Calculated properties

[a mean-field microkinetic model on r2SCAN+rVV10//rev-vdW-DF2 (worse than guessing on published processes)] MoCl₅-then-Si₂H₆ thermal ALD of MoSi₂ on Mo/Si-terminated tetragonal MoSi₂ (110), doses: 10 Pa for 2 s then 100 Pa for 10 s, with 5 s purges (remark: this model missed its lab check; some by-products' volatility is assumed; no growth of MoSi2; that may be false, as this functional puts deposition too far uphill; the amount may depend on the film's assumed reach): net Mo growth per cycle (100 °C) = 0.00 atoms/nm², net Si growth per cycle (100 °C) = 0.00 atoms/nm², net Mo growth per cycle (200 °C) = 0.00 atoms/nm², net Si growth per cycle (200 °C) = 0.00 atoms/nm², net Mo growth per cycle (300 °C) = 0.00 atoms/nm², net Si growth per cycle (300 °C) = 0.00 atoms/nm²
[a mean-field microkinetic model on RPBE//rev-vdW-DF2 (worse than guessing on published processes)] Cp2MoCl2/H₂O₂ thermal ALD process for Mo on a Mo(110) surface, doses: 10 Pa for 2 s then 100 Pa for 10 s, with 5 s purges (remark: this model missed its lab check; the precursor already loosens a ligand as it lands; the model has no sink for the precursor's carbon, so any that stays limits growth; saturation is unsure, as dense layers rebuild the surface; no growth of Mo, with solid C favoured; that may be false, as this functional puts deposition too far uphill): net Mo growth per cycle (100 °C) = 0.00 atoms/nm²
[a mean-field microkinetic model on r2SCAN+rVV10//rev-vdW-DF2 (worse than guessing on published processes)] thermal ALD Mo₂N from MoBr₄ + (CH₃)₂NNH₂ (in that order) on Mo/N-terminated β-Mo₂N(001), doses: 10 Pa for 2 s then 100 Pa for 10 s, with 5 s purges (remark: this model missed its lab check; the model lacks some of a nitride's states, so a lack of growth may be false; growth from the precursor alone may be false; saturation is unsure, as dense layers rebuild the surface; no growth of Mo2N, with solid C favoured; that may be false, as this functional puts deposition too far uphill; not yet steady): net Mo growth per cycle (300 °C) = 0.00 atoms/nm², net N growth per cycle (300 °C) = 0.050 atoms/nm², net Mo growth per cycle (400 °C) = 0.00 atoms/nm², net N growth per cycle (400 °C) = 0.00 atoms/nm²
[a mean-field microkinetic model on RPBE//rev-vdW-DF2 (worse than guessing on published processes)] thermal (non-plasma) ALD process for Mo₃Si on Si-terminated Mo₃Si(110) with sequential bis(cyclopentadienyl)molybdenum dihydride and SiH₂Cl₂ exposures, doses: 10 Pa for 2 s then 100 Pa for 10 s, with 5 s purges (remark: this model missed its lab check; growth from the precursor alone may be false; the model has no sink for the precursor's carbon, so any that stays limits growth; some by-products' volatility is assumed; no growth of Mo3Si, with solid C favoured; that may be false, as this functional puts deposition too far uphill): net Mo growth per cycle (200 °C) = 0.00 atoms/nm², net Si growth per cycle (200 °C) = 0.00 atoms/nm²